| Crystal | Space group | Functional | Calculated band gap [eV] |
|---|---|---|---|
| RbMgIBr₂ | P4/mbm | HSE06 | 3.65 |